Formula & System & Method & Remark & ⁶⁷Zn quadrupolar coupling constant C_Q [MHz] & η_Q \\
\hline
low-density a-InGaZnO4 (ρ = 5.24 g/cm³) & Zn atom (bonded to 4 O; to 5 O without the defect; 2.24 Å from the defect) at an O vacancy holding one H (charge +1; as H on metal; the missing O was bonded to 2 In and 1 Zn; nearest metals In at 2.0 Å, In at 2.1 Å, Zn at 2.2 Å, Zn at 3.1 Å and Ga at 3.2 Å) & r2SCAN & such values missed their lab check; a learned potential made the glass & 25.2 & 0.11 \\